Simulation summary

With r2SCAN, we obtain for an O atom (neighbours In at 2.17 Å (which has 6 O), In at 2.20 Å (6 O), In at 2.35 Å (6 O), In at 2.36 Å (5 O); 3.47 Å from the defect) at an O vacancy holding one H (charge -1; as H on metal; the missing O was bonded to 4 In; nearest metals In at 1.8 Å, In at 2.0 Å, In at 2.6 Å, In at 2.8 Å and In at 3.4 Å) in amorphous In-Ga-Zn-O (In:Ga:Zn = 4:1:1) (remark: not checked against measurements; a learned potential made the glass; it may ionize in a larger cell; metals trap two of the electrons, and in HSE06 such forms are almost never as stable as charge +1; without the cell's charged background, about 0.2 eV higher per unit of positive charge; with the core hole its sign may differ) an initial-state O 1s binding-energy shift (relative to its element's mean in the defect-free film) of -0.05 eV and an initial-state O 1s binding-energy shift (relative to the same atom without the defect) of 0.39 eV.

Calculations on an O atom (bonded to 3 In and 1 Zn; 3.26 Å from the defect) at an O vacancy (charge +2; the missing O was bonded to 3 In and 1 Zn; nearest metals In at 2.3 Å, Zn at 2.5 Å, In at 2.7 Å, In at 3.2 Å and In at 3.3 Å) in amorphous oxide of In and Zn in the atomic ratio 1:2 with r2SCAN (remark: not checked against measurements; a learned potential made the glass; without the cell's charged background, about 0.2 eV higher per unit of positive charge; with the core hole its sign may differ) yield an initial-state O 1s binding-energy shift (relative to its element's mean in the defect-free film) of 0.60 eV and an initial-state O 1s binding-energy shift (relative to the same atom without the defect) of 0.43 eV.

Calculations on an O atom (bonded to 2 In, 1 Ga and 1 Zn; 3.04 Å from the defect) at an O vacancy (charge +2; the missing O was bonded to 2 In, 1 Ga and 1 Zn; nearest metals Ga at 2.0 Å, Zn at 2.0 Å, In at 2.2 Å, In at 2.7 Å and In at 2.8 Å) in amorphous InGaZnO4 of low density (5.53 g/cm³) with r2SCAN (remark: not checked against measurements; a learned potential made the glass; without the cell's charged background, about 0.2 eV higher per unit of positive charge; with the core hole its sign may differ) yield an initial-state O 1s binding-energy shift (relative to its element's mean in the defect-free film) of -0.20 eV and an initial-state O 1s binding-energy shift (relative to the same atom without the defect) of 0.52 eV.

With r2SCAN, we obtain for an O atom (bonded to 3 Ga; 3.74 Å from the defect) at an O vacancy holding one H (charge -1; as H on metal; the missing O was bonded to 3 Ga; nearest metals Ga at 1.7 Å, Ga at 1.8 Å, Ga at 2.5 Å, Ga at 3.0 Å and Ga at 3.7 Å) in amorphous Ga2O3 (remark: not checked against measurements; a learned potential made the glass; metals trap two of the electrons, and in HSE06 such forms are almost never as stable as charge +1; without the cell's charged background, about 0.2 eV higher per unit of positive charge; with the core hole its sign may differ) an initial-state O 1s binding-energy shift (relative to its element's mean in the defect-free film) of -0.14 eV and an initial-state O 1s binding-energy shift (relative to the same atom without the defect) of -0.32 eV.

With r2SCAN, we obtain for an O atom (bonded to 2 Ga and 1 Zn; 3.19 Å from the defect) at an O vacancy (charge 0; the missing O was bonded to 3 Ga; nearest metals Ga at 1.6 Å, Ga at 1.7 Å, Ga at 2.4 Å, Ga at 2.8 Å and Ga at 3.2 Å) in amorphous In-Ga-Zn oxide (In:Ga:Zn = 1:4:1) (remark: not checked against measurements; a learned potential made the glass; with the core hole its sign may differ) an initial-state O 1s binding-energy shift (relative to its element's mean in the defect-free film) of -0.13 eV and an initial-state O 1s binding-energy shift (relative to the same atom without the defect) of -0.29 eV.

With r2SCAN, we obtain for an O atom (bonded to 1 In and 2 Ga; 3.65 Å from the defect) at an O vacancy holding one H (charge -1; as H on metal; the missing O was bonded to 4 In; nearest metals In at 2.1 Å, In at 2.3 Å, In at 2.3 Å, In at 2.6 Å and Ga at 3.1 Å) in amorphous In-Ga oxide (In:Ga = 1:1) (remark: not checked against measurements; a learned potential made the glass; it may ionize in a larger cell; metals trap two of the electrons, and in HSE06 such forms are almost never as stable as charge +1; without the cell's charged background, about 0.2 eV higher per unit of positive charge; with the core hole its sign may differ) an initial-state O 1s binding-energy shift (relative to its element's mean in the defect-free film) of -0.32 eV and an initial-state O 1s binding-energy shift (relative to the same atom without the defect) of -0.37 eV.

Calculations on an O atom (bonded to 4 In; 2.96 Å from the defect) at interstitial H (charge -1; as a hydroxyl; nearest metals In at 2.7 Å, In at 2.7 Å, In at 2.8 Å, In at 3.0 Å and In at 3.1 Å) in amorphous In2O3 with r2SCAN (remark: not checked against measurements; a learned potential made the glass; it may ionize in a larger cell; metals trap two of the electrons, and in HSE06 such forms are almost never as stable as charge +1; without the cell's charged background, about 0.2 eV higher per unit of positive charge; with the core hole its sign may differ) yield an initial-state O 1s binding-energy shift (relative to its element's mean in the defect-free film) of 0.37 eV and an initial-state O 1s binding-energy shift (relative to the same atom without the defect) of 0.03 eV.

With r2SCAN, we obtain for an O atom (bonded to 2 In and 1 Zn; to 2 In and 2 Zn without the defect; 3.06 Å from the defect) at interstitial H (charge -1; as a hydroxyl; nearest metals In at 2.5 Å, Zn at 2.6 Å, Ga at 2.6 Å, In at 2.6 Å and In at 3.0 Å) in amorphous In-Ga-Zn-O (In:Ga:Zn = 2:1:1) (remark: not checked against measurements; a learned potential made the glass; it may ionize in a larger cell; metals trap two of the electrons, and in HSE06 such forms are almost never as stable as charge +1; includes a lasting rearrangement of the glass; without the cell's charged background, about 0.2 eV higher per unit of positive charge; with the core hole its sign may differ) an initial-state O 1s binding-energy shift (relative to its element's mean in the defect-free film) of -0.28 eV and an initial-state O 1s binding-energy shift (relative to the same atom without the defect) of -0.50 eV.

With r2SCAN, we obtain for an O atom (bonded to 3 In and 1 Zn; 2.79 Å from the defect) at an O vacancy holding one H (charge +1; as H on metal; the missing O was bonded to 3 In and 1 Zn; nearest metals Zn at 1.9 Å, In at 2.2 Å, In at 2.6 Å, In at 2.7 Å and Zn at 2.7 Å) in amorphous oxide of In and Zn in the atomic ratio 1:1 (remark: not checked against measurements; a learned potential made the glass; without the cell's charged background, about 0.2 eV higher per unit of positive charge; with the core hole its sign may differ) an initial-state O 1s binding-energy shift (relative to its element's mean in the defect-free film) of -0.16 eV and an initial-state O 1s binding-energy shift (relative to the same atom without the defect) of 0.32 eV.

With r2SCAN, we obtain for an O atom (bonded to 1 In, 1 Ga and 1 Zn; 3.70 Å from the defect) at interstitial H (charge +1; as a hydroxyl; nearest metals Ga at 2.4 Å, In at 2.6 Å, In at 2.7 Å, In at 2.8 Å and In at 3.1 Å) in amorphous In-Ga-Zn-O (In:Ga:Zn = 2:1:3) (remark: not checked against measurements; a learned potential made the glass; without the cell's charged background, about 0.2 eV higher per unit of positive charge; with the core hole its sign may differ) an initial-state O 1s binding-energy shift (relative to its element's mean in the defect-free film) of -0.08 eV and an initial-state O 1s binding-energy shift (relative to the same atom without the defect) of 0.19 eV.

Calculations on an O atom (bonded to 4 In; 2.90 Å from the defect) at interstitial H (charge -1; as a hydroxyl; nearest metals Zn at 2.5 Å, In at 2.6 Å, In at 2.7 Å, In at 3.4 Å and In at 3.6 Å) in amorphous In-Ga-Zn-O (In:Ga:Zn = 10:1:1) with r2SCAN (remark: not checked against measurements; a learned potential made the glass; it may ionize in a larger cell; metals trap two of the electrons, and in HSE06 such forms are almost never as stable as charge +1; includes a lasting rearrangement of the glass; without the cell's charged background, about 0.2 eV higher per unit of positive charge; with the core hole its sign may differ) yield an initial-state O 1s binding-energy shift (relative to its element's mean in the defect-free film) of 0.26 eV and an initial-state O 1s binding-energy shift (relative to the same atom without the defect) of 0.04 eV.

With r2SCAN, we obtain for an O atom (bonded to 3 In and 1 Zn; to 2 In and 2 Zn without the defect; 2.06 Å from the defect) at an O vacancy holding one H (charge -1; as H on metal; the missing O was bonded to 1 In, 1 Ga and 1 Zn; nearest metals Ga at 1.6 Å, In at 2.2 Å, Zn at 2.9 Å, In at 3.3 Å and In at 3.5 Å) in amorphous In-Ga-Zn-O (In:Ga:Zn = 5:1:6) (remark: not checked against measurements; a learned potential made the glass; it may ionize in a larger cell; metals trap two of the electrons, and in HSE06 such forms are almost never as stable as charge +1; without the cell's charged background, about 0.2 eV higher per unit of positive charge; with the core hole its sign may differ) an initial-state O 1s binding-energy shift (relative to its element's mean in the defect-free film) of -0.33 eV and an initial-state O 1s binding-energy shift (relative to the same atom without the defect) of -0.22 eV.

Calculations on an O atom (neighbours Ga at 1.87 Å (which has 4 O), Ga at 1.89 Å (4 O), In at 2.11 Å (5 O); 2.23 Å from the defect) at an O vacancy (charge 0; the missing O was bonded to 3 Ga; nearest metals Ga at 1.5 Å, Ga at 1.6 Å, Ga at 2.3 Å, In at 3.1 Å and Ga at 3.4 Å) in amorphous oxide of In and Ga in the atomic ratio 1:5 with r2SCAN (remark: not checked against measurements; a learned potential made the glass; with the core hole its sign may differ) yield an initial-state O 1s binding-energy shift (relative to its element's mean in the defect-free film) of 0.66 eV and an initial-state O 1s binding-energy shift (relative to the same atom without the defect) of 0.64 eV.

With r2SCAN, we obtain for an O atom (bonded to 1 Ga and 2 Zn; 3.14 Å from the defect) at interstitial H (charge -1; as H on metal; nearest metals Zn at 1.7 Å, In at 1.8 Å, Zn at 2.6 Å, Ga at 3.2 Å and Zn at 3.2 Å) in amorphous In-Ga-Zn-O (In:Ga:Zn = 1:1:4) (remark: not checked against measurements; a learned potential made the glass; usually not the lowest form at this charge; without the cell's charged background, about 0.2 eV higher per unit of positive charge; with the core hole its sign may differ) an initial-state O 1s binding-energy shift (relative to its element's mean in the defect-free film) of -0.19 eV and an initial-state O 1s binding-energy shift (relative to the same atom without the defect) of 0.04 eV.

With r2SCAN, we obtain for an O atom (bonded to 2 In and 1 Zn; 1.74 Å from the defect) at interstitial H (charge +1; as a hydroxyl; nearest metals Ga at 2.3 Å, Zn at 2.5 Å, Zn at 2.9 Å, In at 3.0 Å and In at 3.1 Å) in amorphous In-Ga-Zn-O (In:Ga:Zn = 2:2:1) (remark: not checked against measurements; a learned potential made the glass; without the cell's charged background, about 0.2 eV higher per unit of positive charge; with the core hole its sign may differ) an initial-state O 1s binding-energy shift (relative to its element's mean in the defect-free film) of -0.20 eV and an initial-state O 1s binding-energy shift (relative to the same atom without the defect) of 0.39 eV.

With r2SCAN, we obtain for an O atom (bonded to 1 In and 3 Zn; 3.77 Å from the defect) at an O vacancy holding one H (charge +1; as H on metal; the missing O was bonded to 2 In, 1 Ga and 1 Zn; nearest metals Ga at 2.0 Å, In at 2.3 Å, In at 2.5 Å, Zn at 2.5 Å and In at 3.4 Å) in amorphous In-Ga-Zn oxide (In:Ga:Zn = 5:1:3) (remark: not checked against measurements; a learned potential made the glass; without the cell's charged background, about 0.2 eV higher per unit of positive charge; with the core hole its sign may differ) an initial-state O 1s binding-energy shift (relative to its element's mean in the defect-free film) of -0.01 eV and an initial-state O 1s binding-energy shift (relative to the same atom without the defect) of -0.12 eV.